Within DFT-HSE06, the (001) facet of orthorhombic NaCuZrTe3 [Pnma, orthorhombic] (5.4 Å film) is found to have an electron affinity χ of 3.9 eV.
B1 PuS was studied in DFT-HSE06, where its maximum site-projected spin moment equals 4.969 μB.